Computed values

Formula	Space group	System	Method	Remark	Result
hexagonal Zr5AlC2	P-6m2	V_Al (q = 0) defect, 32-atom supercell	r2SCAN	-	average outward displacement of the defect's nearest neighbors -0.009 Å; largest host-atom relaxation distance 0.199 Å
triclinic Hf2TiMo3N6	P1	V_Hf (q = 0) defect (site 2 of 2), 36-atom supercell	r2SCAN	-	average outward displacement of the defect's nearest neighbors 0.090 Å; largest host-atom relaxation distance 0.226 Å
monoclinic ordered AlP0.25As0.75	Pm	V_As (q = 0) defect (site 3 of 3), 32-atom supercell	HSE06	-	average outward displacement of the defect's nearest neighbors -0.238 Å; largest host-atom relaxation distance 0.390 Å
Zn8SSe7	R3m	neutral Zn vacancy (site 8 of 8), 48-atom cell	r2SCAN	-	average outward displacement of the defect's nearest neighbors -0.079 Å; largest host-atom relaxation distance 0.097 Å
TiVO3	R3c	neutral Ti vacancy, 40-atom cell	r2SCAN	-	average outward displacement of the defect's nearest neighbors 0.188 Å; largest host-atom relaxation distance 0.217 Å
triclinic Zr2Cu2P3	P-1	P_Cu (q = 0) defect (4-fold site), 28-atom supercell	r2SCAN	-	average outward displacement of the defect's nearest neighbors 0.053 Å; largest host-atom relaxation distance 0.226 Å
orthorhombic ordered Ba0.25Sr0.75S	Cmmm	V_S (q = 0) defect (next to 2 Ba and 4 Sr), 48-atom supercell	r2SCAN	doubtful: the run may have ended in a false, metastable or unconverged electronic or spin state	average outward displacement of the defect's nearest neighbors 0.074 Å; largest host-atom relaxation distance 0.115 Å
trigonal Hf4Cr2CN5	P-3m1	Hf_Cr (q = 0) defect, 48-atom supercell	r2SCAN	-	average outward displacement of the defect's nearest neighbors 0.050 Å; largest host-atom relaxation distance 0.088 Å
tetragonal Ti5MoZn4	P4/mmm	Mo_Ti (q = 0) defect (site 3 of 3), 40-atom supercell	r2SCAN	-	average outward displacement of the defect's nearest neighbors -0.014 Å; largest host-atom relaxation distance 0.054 Å
KBiSe2	R3m	neutral Se vacancy (site 2 of 2), 28-atom cell	r2SCAN	-	average outward displacement of the defect's nearest neighbors -0.036 Å; largest host-atom relaxation distance 0.209 Å
Fe3GaSn2	P6/mmm	neutral Sn-on-Ga antisite, 36-atom cell	r2SCAN	-	average outward displacement of the defect's nearest neighbors 0.047 Å; largest host-atom relaxation distance 0.047 Å
AgP2VS6	-	P_S (q = 0) defect (site 2 of 3) in a sheet, 20-atom supercell	PBEsol	not the ground state; doubtful: a label or description may not fit the structure that was computed	average outward displacement of the defect's nearest neighbors 0.101 Å
tetragonal BaIn2Te4	P4/nbm	V_Te (q = 0) defect, 28-atom supercell	r2SCAN	-	average outward displacement of the defect's nearest neighbors -0.282 Å; largest host-atom relaxation distance 0.412 Å
hexagonal YHBrI	P-6m2	V_I (q = 0) defect, 32-atom supercell	rev-vdW-DF2	-	average outward displacement of the defect's nearest neighbors -0.042 Å; largest host-atom relaxation distance 0.093 Å
trigonal Nb3Co8Al	P3m1	Nb_Co (q = 0) defect (site 1 of 4), 36-atom supercell	PBEsol	-	average outward displacement of the defect's nearest neighbors 0.067 Å; largest host-atom relaxation distance 0.086 Å
orthorhombic Cs4AuBr3	Cmmm	Br_Au (q = 0) defect, 32-atom supercell	HSE06	-	average outward displacement of the defect's nearest neighbors -0.028 Å; largest host-atom relaxation distance 0.030 Å